Simulation summary

Crystal; Symmetry; Theory; Result
BaMg3O4; Cmmm; DFT-HSE06; formation energy from the elements -2.4 eV/atom
B2PSb; R3m; DD-r2SCANH; computed Eg (direct) 1.740 eV